Computed values

We ran DFT (PBEsol) on Zn at the Σ11 symmetric tilt grain boundary of bcc Mo with boundary plane (332) and tilt axis [1-10] (0.93 nm² per solute atom) (remark: the same calculation in r2SCAN missed its lab check) and found that its ΔE_seg for the most stable segregation site, bulk Mo substitutional reference (negative = attractive) is -0.51 eV.